{"formula": "Fe₂P (diiron phosphide)", "sg": "#189", "case": "(112̄1)-oriented surface, slab: large", "xc": "r2SCAN meta-GGA", "r²SCAN adsorption energy of F [eV]": -0.64}